SCAN0 run on TlGaSSe (space group P6₃mc) finished: calculated energy band gap = 1.8 eV
SevenNet-0 (machine-learned potential) run on RuCo₂NiAl₄ (space group P4/mmm) finished: elastic stiffness constant C44 = 79.31 GPa, Voigt-Reuss-Hill Poisson ratio ν_VRH = 0.369, polycrystalline longitudinal sound velocity = 6.344 km s⁻¹, aggregate shear-wave velocity V_S = 2.889 km s⁻¹, Debye temperature derived from elastic moduli = 420.2 K
AM05 run on HCoOCl (space group P6₃mc), moments alternating up-down-up-down finished: magnetization M = 0.0 μB per atom
HSE12s run on Ta₃NbSi₂ (space group Cmcm) finished: calculated energy band gap = 0.0 eV
DFT-PBEsol run on Ta₃W₅ (space group R32) finished: DOS within ~0.2 eV of E_F = 0.735 states/eV per atom
MS-PBEl run on FePbGe (space group P4/mbm) finished: DOS within ~0.4 eV of E_F = 0.523 states/eV per atom, spin polarization near E_F = -11.90 %, highest spin magnetic moment among all atomic sites = 2.501 μB
DFT (LDA) run on PbCd₃S₄ (space group Pm) (remark: doubtful: it includes the strain energy of another functional's geometry) finished: E_form = -0.5 eV per atom
r²SCAN0 run on ZnPo (space group P63mc), +3% biaxial strain in the (0001) plane finished: total energy per atom referenced to zero strain = 17.09 meV atom⁻¹, mean in-plane stress (negative in compression) = 2.931 GPa